## a-In–Ga–Zn–O with cation ratio In:Ga:Zn = 2:1:1, In atom (with a share of the trapped electrons; neighbours O at 2.06, 2.14 and 2.16 Å; nearest metal Ga at 2.66 Å; 1.77 Å from the defect) at an O vacancy with one H 2.3 Å away (charge -1; as H on metal; the missing O was bonded to 1 In, 1 Ga and 1 Zn; the metals nearest to the vacant site are Ga at 1.6 Å, In at 1.8 Å, Zn at 2.6 Å, Zn at 2.9 Å and Ga at 3.4 Å)
LAK ΔSCF on r²SCAN geometries results
remark: not checked against measurements; a learned potential made the glass; metals trap two of the electrons, and in HSE06 such forms are almost never as stable as charge +1; without the cell's charged background, about 0.2 eV higher per unit of positive charge
core-electron binding energy shift ΔCEBE of In 3d from the In mean in the defect-free film: -0.44 eV

## amorphous In-Zn oxide (In:Zn = 1:1), metal atom (of those within 4 Å) whose 1s level changes most at interstitial H (charge +1)
LAK ΔSCF on r²SCAN geometries results
remark: not checked against measurements; a learned potential made the glass; without the cell's charged background, about 0.2 eV higher per unit of positive charge; some sites include a lasting rearrangement of the glass
In 3d core-level shift (CLS) averaged over 14 In sites and referenced to the mean In binding energy in the defect-free film: 0.23 eV
lowest shift in In 3d core-electron binding energy (ΔCEBE) among 14 indium sites, measured from the indium mean in the defect-free film: 0.00 eV
highest In 3d core-level shift among 14 In sites, relative to the mean In 3d binding energy of the defect-free film: 0.49 eV
In 3d XPS binding-energy shift from the element's average in the defect-free film (mean over the 5 sites 5-fold coordinated by O): 0.18 eV
In 3d XPS binding-energy shift from the element's average in the defect-free film (mean over the 8 sites 6-fold coordinated by O): 0.23 eV

## a-In-Ga-O (cation ratio In:Ga = 2:1), In atom (with a share of the trapped electrons; neighbours O at 2.08, 2.25, 2.28, 2.28 and 2.29 Å; nearest metal In at 3.01 Å; 2.08 Å from the defect) at an O vacancy (charge 0; the missing O was bonded to 3 In and 1 Ga; nearest metals In at 2.0 Å, In at 2.1 Å, In at 2.1 Å, Ga at 2.3 Å and Ga at 4.0 Å)
LAK ΔSCF on r²SCAN geometries results
remark: not checked against measurements; a learned potential made the glass; it may ionize in a larger cell
core-electron binding energy shift ΔCEBE of In 3d from the In mean in the defect-free film: -0.53 eV

## a-In-Ga-O (cation ratio In:Ga = 1:2), In atom (neighbours O at 2.12, 2.15, 2.17, 2.19, 2.29 and 2.31 Å; nearest metal Ga at 3.15 Å), defect-free, melt-quenched sample 3
HSE06 ΔSCF on r²SCAN geometries results
remark: not checked against measurements; a learned potential made the glass
core-electron binding energy shift ΔCEBE of In 3d from the In mean in the defect-free film: 0.18 eV

## a-Al₂O₃ on a-InGaZnO₄, In atom (bonded to 1 H at 1.92 Å and 5 O at 2.06 to 2.40 Å; bonded to the added H; 6.3 Å into the amorphous InGaZnO4 from the interface) at an O vacancy with added 2 H (charge +2; 6.8 Å into the amorphous InGaZnO4 from the interface) in a stack
PBEsol ΔSCF on HSE06 geometries results
remark: atoms' shifts narrowly missed their lab check; one small model of the interface; includes a wider rearrangement of the stack; atoms move off their sites
In 3d binding energy shift relative to the average inside the defect-free amorphous InGaZnO₄: 0.76 eV
indium 3d chemical shift excluding final-state screening, referred to the average photoemission line inside the amorphous InGaZnO₄ film without the defect: 0.85 eV
final-state contribution to the In 3d core-level shift relative to the mean line inside defect-free amorphous InGaZnO₄: -0.09 eV

## amorphous In2O3, In atom (with a share of the trapped electrons; neighbours O at 2.08, 2.13, 2.17 and 2.59 Å; nearest metal In at 2.89 Å; 1.43 Å from the defect) at an O vacancy with one H 3.3 Å away (charge -1; as H on metal; the missing O was bonded to 3 In; the metals nearest to the vacant site are In at 1.4 Å, In at 1.9 Å, In at 2.3 Å, In at 3.1 Å and In at 3.8 Å)
HSE06 ΔSCF on r²SCAN geometries results
remark: not checked against measurements; a learned potential made the glass; metals trap two of the electrons, and in HSE06 such forms are almost never as stable as charge +1; without the cell's charged background, about 0.2 eV higher per unit of positive charge
core-electron binding energy shift ΔCEBE of In 3d from the In mean in the defect-free film: -0.08 eV

## amorphous InGaZnO₄ quenched at 3 K/ps, In atom (neighbours O at 2.19, 2.20, 2.20, 2.29 and 2.63 Å; H at 1.76 Å; nearest metal Zn at 3.03 Å; 1.76 Å from the defect) at an O vacancy holding two H (charge 0; as two H on metals; the missing O was bonded to 2 In and 2 Zn; nearest metals In at 2.0 Å, Zn at 2.0 Å, Zn at 2.2 Å, In at 2.7 Å and Ga at 3.3 Å)
r²SCAN ΔSCF results
remark: not checked against measurements; a learned potential made the glass
core-electron binding energy shift ΔCEBE of In 3d from the In mean in the defect-free film: 0.48 eV

## a-In–Ga–Zn–O with cation ratio In:Ga:Zn = 2:1:3, In atom (with a share of the trapped electrons; neighbours O at 2.13, 2.29, 2.34, 2.56 and 2.57 Å; nearest metal Zn at 2.61 Å; 2.85 Å from the defect) at interstitial H (charge -1; as a hydroxyl; nearest metals Zn at 2.5 Å, Zn at 2.6 Å, Zn at 2.6 Å, Ga at 2.7 Å and In at 2.7 Å)
LAK ΔSCF on r²SCAN geometries results
remark: not checked against measurements; a learned potential made the glass; it may ionize in a larger cell; metals trap two of the electrons, and in HSE06 such forms are almost never as stable as charge +1; without the cell's charged background, about 0.2 eV higher per unit of positive charge
core-electron binding energy shift ΔCEBE of In 3d from the In mean in the defect-free film: -0.54 eV

## a-In–Ga–Zn–O with cation ratio In:Ga:Zn = 1:4:1, In atom (with a share of the trapped electrons; neighbours O at 2.11, 2.30, 2.44 and 2.55 Å; nearest metal Ga at 2.75 Å; 3.47 Å from the defect) at interstitial H (charge -1; as a hydroxyl; nearest metals Ga at 2.5 Å, Zn at 2.7 Å, In at 2.7 Å, Ga at 3.0 Å and In at 3.0 Å)
r²SCAN ΔSCF results
remark: not checked against measurements; a learned potential made the glass; it may ionize in a larger cell; metals trap two of the electrons, and in HSE06 such forms are almost never as stable as charge +1; includes a lasting rearrangement of the glass; without the cell's charged background, about 0.2 eV higher per unit of positive charge
core-electron binding energy shift ΔCEBE of In 3d from the In mean in the defect-free film: -0.72 eV

## a-In–Ga–Zn–O with cation ratio In:Ga:Zn = 3:1:1, In atom (neighbours O at 2.12, 2.17, 2.17, 2.21 and 2.36 Å; H at 1.92 Å; nearest metal In at 3.14 Å; 1.92 Å from the defect) at an O vacancy holding one H (charge +1; as H on metal; the missing O was bonded to 3 In and 1 Zn; nearest metals In at 2.1 Å, In at 2.2 Å, Zn at 2.6 Å, In at 2.7 Å and Zn at 2.9 Å)
r²SCAN ΔSCF results
remark: not checked against measurements; a learned potential made the glass; without the cell's charged background, about 0.2 eV higher per unit of positive charge
core-electron binding energy shift ΔCEBE of In 3d from the In mean in the defect-free film: 0.08 eV

## a-In–Ga–Zn–O with cation ratio In:Ga:Zn = 2:3:1, nearest metal to an H on metal at interstitial H (charge -1)
r²SCAN ΔSCF results
remark: not checked against measurements; a learned potential made the glass; without the cell's charged background, about 0.2 eV higher per unit of positive charge; some sites aren't minima in HSE06; some sites include a lasting rearrangement of the glass; most sites probably have a lower form
In 3d core-level shift (CLS) averaged over 11 In sites and referenced to the mean In binding energy in the defect-free film: -0.08 eV
lowest shift in In 3d core-electron binding energy (ΔCEBE) among 11 indium sites, measured from the indium mean in the defect-free film: -0.54 eV
highest In 3d core-level shift among 11 In sites, relative to the mean In 3d binding energy of the defect-free film: 0.59 eV
average In 3d BE shift for the 5 sites with 4 O and 1 H nearest neighbors (vs. the In mean in the defect-free film): 0.00 eV
average In 3d BE shift for the 6 sites with 5 O and 1 H nearest neighbors (vs. the In mean in the defect-free film): -0.15 eV

## a-In-Zn-O (cation ratio In:Zn = 5:1), In atom (neighbours O at 2.14, 2.19, 2.23, 2.27 and 2.50 Å; H at 1.79 Å; nearest metal In at 3.30 Å; 1.79 Å from the defect) at interstitial H (charge -1; as H on metal; nearest metals In at 1.8 Å, In at 2.2 Å, In at 2.8 Å, In at 3.0 Å and In at 3.3 Å)
LAK ΔSCF on r²SCAN geometries results
remark: not checked against measurements; a learned potential made the glass; the structure isn't a minimum in HSE06; usually not the lowest form at this charge; without the cell's charged background, about 0.2 eV higher per unit of positive charge
core-electron binding energy shift ΔCEBE of In 3d from the In mean in the defect-free film: -0.09 eV

## amorphous In-Ga-Zn oxide (In:Ga:Zn = 5:1:3), metal with a share of the trapped electrons at an O vacancy (charge 0)
LAK ΔSCF on r²SCAN geometries results
remark: not checked against measurements; a learned potential made the glass; some sites may ionize in a larger cell; some sites aren't minima in HSE06
In 3d XPS binding-energy shift from the element's average in the defect-free film (mean over the 9 sites 5-fold coordinated by O): -0.37 eV
Zn 2p core-level shift (CLS) averaged over 8 Zn sites and referenced to the mean Zn binding energy in the defect-free film: 0.06 eV
lowest shift in Zn 2p core-electron binding energy (ΔCEBE) among 8 zinc sites, measured from the zinc mean in the defect-free film: -0.25 eV
highest Zn 2p core-level shift among 8 Zn sites, relative to the mean Zn 2p binding energy of the defect-free film: 0.47 eV
dispersion (1 s.d.) of zinc 2p core-level shifts among the 8 such sites occupied by zinc: 0.23 eV

## a-In–Ga–Zn–O with cation ratio In:Ga:Zn = 1:3:2, In atom (with a share of the trapped electrons; neighbours O at 2.17, 2.24, 2.31, 2.40 and 2.61 Å; nearest metal Zn at 2.62 Å; 2.95 Å from the defect) at interstitial H (charge -1; as a hydroxyl; nearest metals Zn at 2.4 Å, Ga at 2.4 Å, In at 2.7 Å, Zn at 2.8 Å and Zn at 2.8 Å)
HSE06 ΔSCF on r²SCAN geometries results
remark: not checked against measurements; a learned potential made the glass; metals trap two of the electrons, and in HSE06 such forms are almost never as stable as charge +1; without the cell's charged background, about 0.2 eV higher per unit of positive charge
core-electron binding energy shift ΔCEBE of In 3d from the In mean in the defect-free film: -0.69 eV

## a-In-Zn-O (cation ratio In:Zn = 1:2), random atom, free of defects
LAK ΔSCF on r²SCAN geometries results
remark: not checked against measurements; a learned potential made the glass
In 3d XPS binding-energy shift from the element's mean in the defect-free film (14-site average): 0.02 eV
E_b(In 3d, lowest of 14 sites) − E_b(In 3d, defect-free film mean): -0.50 eV
maximum ΔE_B(In 3d) over 14 sites, referenced to the mean for In in the defect-free film: 0.54 eV
1-standard-deviation spread of the In 3d XPS chemical shift over 14 sites: 0.27 eV
In 3d XPS binding-energy shift from the element's average in the defect-free film (mean over the 9 sites 5-fold coordinated by O): 0.13 eV
In 3d XPS binding-energy shift from the element's average in the defect-free film (mean over the 5 sites 6-fold coordinated by O): -0.18 eV

## a-In–Ga–Zn–O with cation ratio In:Ga:Zn = 4:1:1, In atom (neighbours O at 2.17, 2.21, 2.24, 2.25 and 2.26 Å; H at 1.85 Å; nearest metal Ga at 3.20 Å; 1.85 Å from the defect) at an O vacancy with one H 3.7 Å away (charge -1; as H on metal; the missing O was bonded to 4 In; the metals nearest to the vacant site are Ga at 1.7 Å, In at 1.7 Å, In at 1.8 Å, In at 3.2 Å and Zn at 3.6 Å)
HSE06 ΔSCF on r²SCAN geometries results
remark: not checked against measurements; a learned potential made the glass; it may ionize in a larger cell; metals trap two of the electrons, and in HSE06 such forms are almost never as stable as charge +1; without the cell's charged background, about 0.2 eV higher per unit of positive charge
core-electron binding energy shift ΔCEBE of In 3d from the In mean in the defect-free film: -0.09 eV

## a-In–Ga–Zn–O with cation ratio In:Ga:Zn = 1:2:1, In atom (with a share of the trapped electrons; neighbours O at 2.11, 2.25, 2.40 and 2.42 Å; nearest metal Ga at 2.63 Å; 1.39 Å from the defect) at an O vacancy with one H 3.9 Å away (charge -1; as H on metal; the missing O was bonded to 1 In and 2 Ga; the metals nearest to the vacant site are In at 1.4 Å, Ga at 1.7 Å, Zn at 2.2 Å, Ga at 2.8 Å and Zn at 3.6 Å)
r²SCAN ΔSCF results
remark: not checked against measurements; a learned potential made the glass; metals trap two of the electrons, and in HSE06 such forms are almost never as stable as charge +1; without the cell's charged background, about 0.2 eV higher per unit of positive charge
core-electron binding energy shift ΔCEBE of In 3d from the In mean in the defect-free film: 0.15 eV

## a-Al₂O₃ on a-In₃GaZn₂O₈, In atom (bonded to 5 O at 2.04 to 2.48 Å; 4.1 Å from the defect's centre; 1.1 Å into the amorphous In3GaZn2O8 from the interface) at an O vacancy with added H (charge +3; 1.2 Å into the amorphous In3GaZn2O8 from the interface) in a stack
HSE06 ΔSCF results
remark: atoms' shifts narrowly missed their lab check; one small model of the interface; includes a wider rearrangement of the stack; atoms move off their sites; the passivant doesn't stay bonded at the defect
In 3d binding energy shift with respect to the same atom without the defect: 1.01 eV

## gallium mononitride, In–Ga defect pair (In_Ga–Gaᵢ), charge +3, atom: In with 4 N at 2.09 to 2.19 Å, part of the defect
r²SCAN ΔSCF results
remark: such values missed their lab check, which had only other elements
ΔE_B(In 3d) relative to In_Ga (q = 0): 1.27 eV
initial-state term of ΔE_B(In 3d) (reference: In on the Ga site, defect charge 0): 1.28 eV
final-state screening term in ΔE_B(In 3d) relative to In_Ga(q = 0): -0.01 eV

## amorphous In-Ga oxide (In:Ga = 3:1), In atom (with a share of the trapped electrons; neighbours O at 2.10, 2.15 and 2.24 Å; nearest metal In at 2.95 Å; 3.26 Å from the defect) at interstitial H (charge -1; as a hydroxyl; nearest metals Ga at 2.3 Å, In at 2.7 Å, In at 2.8 Å, In at 2.9 Å and In at 3.1 Å)
LAK ΔSCF on r²SCAN geometries results
remark: not checked against measurements; a learned potential made the glass; metals trap two of the electrons, and in HSE06 such forms are almost never as stable as charge +1; includes a lasting rearrangement of the glass; without the cell's charged background, about 0.2 eV higher per unit of positive charge
core-electron binding energy shift ΔCEBE of In 3d from the In mean in the defect-free film: -0.14 eV